Calculated properties

Sc2NiZn16 (R3m) by r2SCAN -> ε2^inter(0.5 eV) 130, ε2^inter(0.75 eV) 65, ε2^inter(1 eV) 37, ε2^inter(1.25 eV) 27, ε2^inter(1.5 eV) 22, ε2^inter(2 eV) 21